According to DFT (LDA), a two-dimensional structure of MoTiS4 (Cm, no. 8) (1 layer thick) has a cleavage energy of 0.42 J/m2. According to RPBE+D3, a sheet of Bi2Te2Se (R3m) (1 layer) has a cleavage energy of 0.32 J/m2.